Computed values

Compound, Symmetry, System, Method, Remark, Result
(010)-oriented TiBi2 surface, Fddd, 7.6 Å thick film, HISS, doubtful: it includes the strain energy of another functional's geometry, surface energy 0.83 J/m2
diamond-cubic germanium, Fd-3m, "Pt substitutional (PtGe), 1/32 substitution", TASK, -, calculated gap between filled and empty levels 0.000 eV
BaZrF6, Cmme, "(110) surface, 9.5 Å film", MACE-MPA-0+D3(BJ) (machine-learned potential), -, surface energy 0.52 J/m2
(11-20)-oriented Rb2MnHgCl6 surface, R-3, 10.9 Å thick film, HSE12s, not the ground state, ionization energy 7.53 eV
BaSb2O6, P-31m, -, r2SCAN, -, elastic constant C44 35.54 GPa; Poisson's ratio (Hill average) 0.304; longitudinal speed of sound in a polycrystal 5.288 km/s; transverse speed of sound in a polycrystal 2.805 km/s; elastic Debye temperature 371.8 K
(110)-oriented Cu2HgGeS2Te2 surface, Fmm2, 11.6 Å thick film, PBEsol, -, ionization energy 5.21 eV
(101)-oriented Ca3Ga2O6 surface, I4/mmm, 3.7 Å thick film, r2SCAN+D3(BJ)-ATM, -, surface energy 1.05 J/m2
CaTlI3, -, "Tl-site Hg (HgTl) in a sheet, 1/6 substitution", r2SCAN+rVV10, -, net spin moment of the cell 1 μB; largest spin moment on one atom 0.373 μB